Simulation summary

With DFT-r2SCAN, we obtain for decohesion at a (111) layer of lanthanum atoms substituting for copper in Cu [Fm-3m] (La coverage 4.52 atoms nm⁻² or 1 per 4 primitive 1×1 cells, no net cell charge, cleavage through a 2.06 Å interlayer gap) (remark: the guests by themselves already part the crystal) a decohesion stress at 2.2 Å opening without atomic relaxation of 3.53 GPa.